Calculated properties

The (0 0 1) surface of cubic CrAl12 [Im-3, no. 204] (t_film = 7.5 Å) was studied in rMS-RPBEl (remark: doubtful: it includes the strain energy of another functional's geometry), where its surface energy equals 1.14 J/m2.

Within PBEsol, the (0 0 1) surface of orthorhombic BiAlO3 [Pcca, no. 54] (t_film = 14.7 Å) is found to have a surface energy of 1.54 J/m2.

Within HISS, the (10-10) surface of hexagonal MgCdZnSe3 [P63mc, no. 186] (t_film = 10.8 Å) (remark: doubtful: it includes the strain energy of another functional's geometry) is found to have a surface energy of 0.36 J/m2.

Within SOGGA, the (1 0 0) surface of monoclinic Ba3Pt7Ga2 [C2/m, no. 12] (t_film = 4.6 Å) (remark: doubtful: it includes the strain energy of another functional's geometry) is found to have a surface energy of 1.15 J/m2.

The (0 1 0) surface of orthorhombic MgZnSe2 [Pmc21, no. 26] (t_film = 14.2 Å) was studied in r2SCAN+D3(BJ)+SOC (remark: doubtful: it includes the strain energy of another functional's geometry), where its surface energy equals 0.61 J/m2.

Within SCAN+rVV10, the (001) surface of TiTaB3 [Cmcm] (10.7 Å film) (remark: doubtful: it includes the strain energy of another functional's geometry) is found to have a surface energy of 4.08 J/m2.

Within SevenNet-l3i5 (machine-learned potential), the (1 1 0) surface of tetragonal Fe3Co2Ni3 [P4mm, no. 99] (t_film = 3.4 Å) is found to have a surface energy of 1.39 J/m2.

Within r2SCAN, the (0 1 0) surface of orthorhombic NbRu3Ni2Al4 [Amm2, no. 38] (t_film = 6.3 Å) is found to have a surface energy of 2.26 J/m2.

The (0 1 0) surface of monoclinic GaAl4As2Sb3 [Cm, no. 8] (t_film = 8.4 Å) was studied in PBEsol, where its surface energy equals 0.65 J/m2.

The (10-10) surface of trigonal SrAgCu2Sb2 [P-3m1, no. 164] (t_film = 15.2 Å) was studied in PET-MAD-S 1.6 (machine-learned potential), where its surface energy equals 0.76 J/m2.

Within HSE06, the (1 1 0) surface of tetragonal Sc5PtAu4 [P4/mmm, no. 123] (t_film = 4.7 Å) (remark: doubtful: it includes the strain energy of another functional's geometry) is found to have a surface energy of 1.22 J/m2.

The (11-20) surface of Mn3Fe5 [R-3m] (6.1 Å film) was studied in PET-OMat-S (machine-learned potential), where its surface energy equals 2.66 J/m2.

The (1 0 0) surface of D022 WNi3 (t_film = 5.3 Å) was studied in optB86b-vdW (remark: doubtful: it includes the strain energy of another functional's geometry), where its surface energy equals 3.13 J/m2.

The (1 1 0) surface of cubic LiZrRhPb [F-43m, no. 216] (t_film = 11.5 Å) was studied in rMS-RPBEl (remark: doubtful: it includes the strain energy of another functional's geometry), where its surface energy equals 1.44 J/m2.

The (1 1 0) surface of tetragonal Zr4AgZn [P4/mmm, no. 123] (t_film = 4.6 Å) was studied in HSE06 (remark: doubtful: it includes the strain energy of another functional's geometry), where its surface energy equals 1.73 J/m2.

Within HSE06, the (11-20) surface of rhombohedral Ag3Cu2Al3 [R3m, no. 160] (t_film = 5.7 Å) (remark: doubtful: it includes the strain energy of another functional's geometry) is found to have a surface energy of 0.99 J/m2.

Within PBEsol, the (11-20) surface of trigonal CaMg2AsSb [P3m1, no. 156] (t_film = 13.5 Å) is found to have a surface energy of 0.75 J/m2.

Within r2SCAN, the (1 1 0) surface of tetragonal TaPd5Zn4 [P4/mmm, no. 123] (t_film = 6.0 Å) is found to have a surface energy of 1.67 J/m2.

Within PBEsol, the (11-20) surface of hexagonal YbCuSb [P63mc, no. 186] (t_film = 8.9 Å) is found to have a surface energy of 1.11 J/m2.

The (1 0 0) surface of orthorhombic CdHg4Te5 [Imm2, no. 44] (t_film = 9.2 Å) was studied in r2SCAN, where its surface energy equals 0.17 J/m2.

The (0 1 0) surface of orthorhombic HfZrGe2 [Pmc21, no. 26] (t_film = 5.3 Å) was studied in HSE06 (remark: doubtful: it includes the strain energy of another functional's geometry), where its surface energy equals 2.25 J/m2.

Within SevenNet-l3i5+D3(BJ) (machine-learned potential), the (1 1 0) surface of tetragonal Nb2Co2GaSb [I-42d, no. 122] (t_film = 4.1 Å) is found to have a surface energy of 2.12 J/m2.

The (1 1 0) surface of tetragonal WPtAu [P4/nmm, no. 129] (t_film = 9.8 Å) was studied in optB88-vdW (remark: doubtful: it includes the strain energy of another functional's geometry), where its surface energy equals 2.35 J/m2.

The (1 0 0) surface of tetragonal Mg5Au3 [I4/mcm, no. 140] (t_film = 10.6 Å) was studied in r2SCAN+SOC (remark: doubtful: it includes the strain energy of another functional's geometry), where its surface energy equals 1.16 J/m2.